DFT results

r2SCAN on HSE06 geometries run on 3C-SiC, substitutional Mn on the Si site (Mn(Si)), 3C polytype, charge 0, spin 3/2, about Cs symmetry, nucleus: Si with 4 C at 1.85 to 1.89 Å, 3.13 Å from the atom with the most spin (remark: the isotropic part lacks core polarization) finished: Si-29 contact hyperfine constant = -12.7 MHz, axial spin-dipolar term b of the ²⁹Si A-tensor (A∥ = a_iso + 2b) = -0.91 MHz